First-principles data

Task: estimate the r2SCAN result for a Ga atom (bonded to 4 O; 3.30 Å from the defect) at an O vacancy (charge +2; the missing O was bonded to 2 In and 2 Zn; nearest metals Zn at 2.0 Å, In at 2.2 Å, In at 2.5 Å, Zn at 2.6 Å and Ga at 3.1 Å) in amorphous InGaZnO4 (remark: such values missed their lab check; a learned potential made the glass; includes a lasting rearrangement of the glass).
Answer: gallium-71 quadrupolar coupling C_Q -14.0 MHz and quadrupolar asymmetry parameter η_Q 0.48